DFT results

NbAgCu4 (F-43m, #216), on the lattice of NbRuCu4 by GGA-PBEsol → minimum optical phonon frequency ω_min at the Γ point (imaginary modes negative) 111.4 cm⁻¹
chalcopyrite CuBSe2 (I-42d), +1.5% biaxial strain in the (001) plane by r²SCAN (remark: without LO-TO splitting) → maximum zone-center phonon frequency (no LO-TO splitting) 573 cm⁻¹
Ca2HfSnO6 (C2/m, #12) by r2SCAN+rVV10 → E_form -3.12 eV/atom
LaSnC (P4/nmm, #129) by HSE06 → E_form 0.41 eV/atom
InZnRhO4 (Imma) by GGA-PBEsol → E_form -1.25 eV/atom
KYSe2 (P-3m1, #164) by optB88-vdW → calculated E_g 1.96 eV
La4Ru4Si3Ge (I4mm, #107), at 0.5 GPa by PET-MAD-S 1.6 (machine-learned potential) (remark: without LO-TO splitting) → maximum zone-center phonon frequency (no LO-TO splitting) 324 cm⁻¹
HfSn3Zr4O2 (Fmmm) by MACE-MPA-0 (machine-learned potential) → G_Hill 41.66 GPa, isotropic Young's modulus in the Voigt–Reuss–Hill (VRH) scheme 108.8 GPa, Hill-averaged Poisson ratio 0.306, longitudinal wave speed c_L in a polycrystal 4.402 km/s, speed of sound (shear waves, polycrystal) 2.325 km/s, Debye temperature from elastic constants 284.8 K
Pb3P4 (P-43m, #215) by PET-OMAD-S (machine-learned potential) → longitudinal wave speed c_L in a polycrystal 2.363 km/s, speed of sound (shear waves, polycrystal) 1.402 km/s, Debye temperature from elastic constants 156.4 K
BaCu (Cmcm, #63) by r2SCAN+SOC (remark: doubtful: it relaxed to a cell whose proportions differ from the given one's by over 8%) → calculated E_g 0.00 eV
Zn4SSeTe2 (P3m1, #156) by MACE-MPA-0 (machine-learned potential) → c44 18.14 GPa, Hill-averaged Poisson ratio 0.310, longitudinal wave speed c_L in a polycrystal 3.885 km/s, speed of sound (shear waves, polycrystal) 2.039 km/s, Debye temperature from elastic constants 229.3 K
Sr2CoO3 (Immm), on the lattice of Ca2CoO3 by GGA-PBEsol → density of states within about 0.2 eV of the Fermi energy 0.489 states/eV per atom, near-E_F spin polarization -89.07 %, largest atomic spin magnetic moment 0.862 μB